First-principles data

Calculations on Al<sub>7</sub>As<sub>4</sub>Sb<sub>3</sub> (R3m, No. 160) (+1% biaxial strain in the (0001) plane) with DFT (LDA) yield a hole effective mass (harmonic mean over directions) of 0.265 m_e, an E<sub>strain</sub> of 2.175 meV/atom and a mean in-plane stress σ<sub>∥</sub> (positive = tensile) of 1.379 GPa.
Calculations on orthorhombic ZnSiN2 (Pna21) (-3% uniaxial strain along [001]) with DFT (PBEsol) yield a hole effective mass (harmonic mean over directions) of 1.046 m_e, an E<sub>strain</sub> of 11.72 meV/atom and a uniaxial stress σ (positive in tension) of -11.62 GPa.
With DFT (PBEsol), we obtain for a sheet of AuCuO4Br2 (remark: doubtful) a hole effective mass (harmonic mean over directions) of 0.988 m_e.
With DFT (PBE), we obtain for CdZnTe2 (P3m1) a hole effective mass (harmonic mean over directions) of 0.182 m_e.
Calculations on MgZnSeTe (Pmm2, No. 25) (+1.5% biaxial strain in the (001) plane, other dimensions held) with WC yield a hole effective mass (harmonic mean over directions) of 0.311 m_e, an E<sub>strain</sub> of 3.753 meV/atom and a mean in-plane stress σ<sub>∥</sub> (positive = tensile) of 1.369 GPa.
With mBJ, we obtain for HfGe<sub>2</sub>SiO<sub>8</sub> (C2, No. 5) (remark: doubtful) a hole effective mass (harmonic mean over directions) of 5.234 m_e.
Calculations on Li<sub>3</sub>TaO<sub>4</sub> (trilithium tantalate) (Pmn2<sub>1</sub>, No. 31) with rSCAN (remark: doubtful) yield a hole effective mass (harmonic mean over directions) of 3.599 m_e.
With DFT (PBE), we obtain for a sheet of MoSeTe (+1.5% uniaxial strain in its plane, at right angles to a shortest lattice vector) a hole effective mass (harmonic mean over directions) of 0.805 m_e, an E<sub>strain</sub> of 1.991 meV/atom and an in-plane uniaxial stress (+ tensile, − compressive) of 1.301 N/m.
Calculations on ZrTiCl<sub>8</sub> (P2, No. 3) with GLLB-SC (remark: doubtful) yield a hole effective mass (harmonic mean over directions) of 1.925 m_e.
With DFT (PBEsol), we obtain for InGa<sub>3</sub>Al<sub>2</sub>P<sub>6</sub> (Cm, No. 8) a hole effective mass (harmonic mean over directions) of 0.239 m_e.
With DFT (PBE), we obtain for HfSnS<sub>4</sub> (P3m1, No. 156) (+1% biaxial strain in the (0001) plane) a hole effective mass (harmonic mean over directions) of 0.801 m_e.
Calculations on TiSi2O6 (C222) (on the lattice of SnSi2O6) with DFT (PBEsol) (remark: doubtful) yield a hole effective mass (harmonic mean over directions) of 2.242 m_e.
Calculations on GeSi<sub>2</sub> (Cm, No. 8) (+0.75% uniaxial strain along [001]) with GFN1-xTB (tight binding) (remark: doubtful: the gap is so narrow that the bands may be inverted) yield a hole effective mass (harmonic mean over directions) of 0.263 m_e.
With DFT (PBE), we obtain for CdPb<sub>2</sub>SeTe<sub>2</sub> (P3m1, No. 156) a hole effective mass (harmonic mean over directions) of 0.573 m_e.
Calculations on HfMgO$_{6}$SrZr (Pmm2) with DFT (PBEsol) (remark: doubtful) yield a hole effective mass (harmonic mean over directions) of 1.843 m_e.
With PBE+D3(BJ), we obtain for Zn2As2O7 (C2/m) (-2.4% biaxial strain in the (010) plane) a hole effective mass (harmonic mean over directions) of 1.843 m_e.